With MS-PBEl, we obtain for ordered SnPbS$_{1.5}$Se$_{0.5}$ (Pmmm) a formation energy per atom of -0.36 eV per atom.
Calculations on La2AgF8 (C2/m) with r2SCAN yield a formation energy per atom of -3.50 eV per atom.